Calculated properties

1. InAg$_3$Br$_8$ (C2/m): r2SCAN+rVV10 net magnetic moment of the monolayer 2 μB per formula unit, layer thickness z$_{max}$ − z$_{min}$ from atomic coordinates 3.22 angstrom, relaxation strain of the exfoliated layer -0.2 %, interlayer d-spacing of the bulk 6.09 angstrom, minimum interlayer atom–atom distance 3.60 angstrom
2. V$_2$CoTe$_6$ (C2/m): r2SCAN+rVV10 net magnetic moment of the monolayer 2.76 μB per formula unit, layer thickness z$_{max}$ − z$_{min}$ from atomic coordinates 3.64 angstrom, interlayer d-spacing of the bulk 6.19 angstrom, minimum interlayer atom–atom distance 3.70 angstrom
3. CoTa2Se6 (P-1): r2SCAN+rVV10 net magnetic moment of the monolayer 0.90 μB per formula unit, layer thickness z$_{max}$ − z$_{min}$ from atomic coordinates 3.77 angstrom, interlayer d-spacing of the bulk 6.28 angstrom, minimum interlayer atom–atom distance 3.50 angstrom
4. IrPtSe$_4$ (P2/m): r2SCAN+rVV10 net magnetic moment of the monolayer 1 μB per formula unit, layer thickness z$_{max}$ − z$_{min}$ from atomic coordinates 2.68 angstrom, interlayer d-spacing of the bulk 5.04 angstrom, minimum interlayer atom–atom distance 3.20 angstrom
5. TaMnS$_4$ (P2/m): r2SCAN+rVV10 net magnetic moment of the monolayer 3.87 μB per formula unit, layer thickness z$_{max}$ − z$_{min}$ from atomic coordinates 2.85 angstrom, relaxation strain of the exfoliated layer 0.0 %, interlayer d-spacing of the bulk 5.76 angstrom, minimum interlayer atom–atom distance 3.54 angstrom
6. VSeCl (C2/m): r2SCAN+rVV10 net magnetic moment of the monolayer 2 μB per formula unit, layer thickness z$_{max}$ − z$_{min}$ from atomic coordinates 3.19 angstrom, interlayer d-spacing of the bulk 6.06 angstrom, minimum interlayer atom–atom distance 3.71 angstrom
7. V$_2$CuF$_{12}$ (P$\bar{1}$): r2SCAN+rVV10 net magnetic moment of the monolayer 1 μB per formula unit, layer thickness z$_{max}$ − z$_{min}$ from atomic coordinates 7.11 angstrom, interlayer d-spacing of the bulk 8.13 angstrom, minimum interlayer atom–atom distance 2.81 angstrom
8. Pt$_3$CuO$_8$ (R$\bar{3}$m): r2SCAN+rVV10 net magnetic moment of the monolayer 3 μB per formula unit, layer thickness z$_{max}$ − z$_{min}$ from atomic coordinates 1.95 angstrom, relaxation strain of the exfoliated layer -0.3 %, interlayer d-spacing of the bulk 4.22 angstrom, minimum interlayer atom–atom distance 2.94 angstrom
9. Mn3VTe8 (R-3m): r2SCAN+rVV10 net magnetic moment of the monolayer 10.67 μB per formula unit, layer thickness z$_{max}$ − z$_{min}$ from atomic coordinates 3.21 angstrom, relaxation strain of the exfoliated layer -1.2 %, interlayer d-spacing of the bulk 6.39 angstrom, minimum interlayer atom–atom distance 3.93 angstrom
10. IrMn$_3$Te$_8$ (R$\bar{3}$m): r2SCAN+rVV10 net magnetic moment of the monolayer 8.85 μB per formula unit, layer thickness z$_{max}$ − z$_{min}$ from atomic coordinates 3.14 angstrom, relaxation strain of the exfoliated layer -1.8 %, interlayer d-spacing of the bulk 6.24 angstrom, minimum interlayer atom–atom distance 3.88 angstrom
11. PuBr3 (C2/m): r2SCAN+rVV10 net magnetic moment of the monolayer 5 μB per formula unit, layer thickness z$_{max}$ − z$_{min}$ from atomic coordinates 4.41 angstrom, interlayer d-spacing of the bulk 6.34 angstrom, minimum interlayer atom–atom distance 3.87 angstrom